Compound  Space group  Case  Functional  Remark  Result
alpha-Al2O3  R-3c  interstitial C, net spin 1 μB at charge +3 and 0 μB at charge +2  hybrid DFT (HSE06)  the same atoms are lower as another defect  transition level above valence band (+3/+2) 2.39 eV; transition level below conduction band (+3/+2) 5.72 eV
diamond cubic Si  Fd-3m  vacancy of Si next to interstitial F, net spin 1 μB at charge 0 and 2 μB at charge -1  DFT (r2SCAN)  the spin is unsure; this method missed its lab check  transition level above valence band (0/-1) 0.68 eV; transition level below conduction band (0/-1) 0.09 eV
ordered Ge$_{0.25}$Si$_{0.75}$  P-4m2, No. 115  Ge-site As ($\mathrm{As_{Ge}}$), chemically ordered alloy  hybrid DFT (HSE06)  a less sure level; may be too deep; this method missed its lab check  transition level above valence band (+1/0) 0.81 eV; transition level below conduction band (+1/0) 0.11 eV
hexagonal gallium mononitride  -  F-Li pair ($\mathrm{F_{i}}$–$\mathrm{Li_{Ga}}$), ground-state structure at each charge state q  DD-r2SCAN  not checked against measurements  transition level above valence band (-1/-2) 2.14 eV; pressure coefficient of the transition level's height above the valence band (-1/-2) 9 meV/GPa; pressure coefficient of the transition level's depth below the conduction band (-1/-2) 28 meV/GPa
β-trisilicon tetranitride  -  Si-site Mn ($\mathrm{Mn_{Si}}$), total magnetic moment 2 μB for q = +1 and 3 μB for q = 0  hybrid DFT (HSE06)  -  transition level above valence band (+1/0) 0.62 eV; transition level below conduction band (+1/0) 5.14 eV
3C-carborundum  F-43m, No. 216  C-site Cu ($\mathrm{Cu_{C}}$)  hybrid DFT (HSE06)  less sure for a partly filled d or f shell; a lower state may be missing; this method missed its lab check  transition level above valence band (+1/0) 1.78 eV; transition level below conduction band (+1/0) 0.45 eV
Na_Mo defect in a free-standing 2H-MoS$_2$ monolayer  -  -  r2SCAN+rVV10 + SOC  such values missed their lab check  transition level above valence band (-1/-2) 1.94 eV; transition level below conduction band (-1/-2) -0.21 eV; transition level relative to the vacuum level (-1/-2) -4.19 eV
Y$_3$Al$_5$O$_{12}$ garnet  -  O-site Cl ($\mathrm{Cl_{O}}$)  DD-RSH-CAM  a lower state may be missing; a charge may not be stable; the host's gap may be too wide; this method missed its lab check  transition level above valence band (+1/0) 7.21 eV; transition level below conduction band (+1/0) 0.88 eV